First-principles data

Within LAK, cubic PdHf₆Sb in Pm3̄ (remark: doubtful: it includes the strain energy of another functional's geometry) is found to have a formation energy of -0.18 eV per atom. monoclinic ordered Al₁.₅In₀.₅O₃ in Cm was studied in PBEsol, where its formation energy equals -2.69 eV per atom. hexagonal ZnZr₆Sb₂ in P6̄2m was studied in r²SCAN, where its formation energy equals -0.62 eV per atom. orthorhombic Zn₆AuCu₂Ta₃ in Cmmm was studied in SevenNet-0 (machine-learned potential) (remark: doubtful: it relaxed to a cell whose proportions differ from the given one's by over 8%), where its formation energy equals -0.13 eV per atom. A two-dimensional crystal of monoclinic InSbTe₂ in P2₁/m (1L) was studied in LDA (remark: doubtful: it includes the strain energy of another functional's geometry), where its formation energy equals -0.05 eV per atom. Within LDA, TaMo in Pmmm (remark: doubtful: it includes the strain energy of another functional's geometry) is found to have a formation energy of -0.15 eV per atom. B-Ta₂O₅ was studied in PBEsol, where its formation energy equals -2.86 eV per atom. Experiment gives Ta2O5 (phase not stated) a formation enthalpy of -2040 kJ/mol, or -3.02 eV/atom (298 K). Within HSE06, monoclinic Zn₂SnMgO₄ in Cm (remark: doubtful: it includes the strain energy of another functional's geometry) is found to have a formation energy of -1.58 eV per atom. La2Y2Sb3Bi in I4/mmm was studied in PBEsol, where its formation energy equals -1.14 eV per atom. Within optB88-vdW, monoclinic AuIrTi in C2/m (remark: doubtful: it includes the strain energy of another functional's geometry) is found to have a formation energy of -0.58 eV per atom. paolovite (SnPd₂) was studied in PBEsol, where its formation energy equals -0.57 eV per atom. Within HSE06, tetragonal CdNa₂SiSe₄ in I4̄2m is found to have a formation energy of -0.89 eV per atom.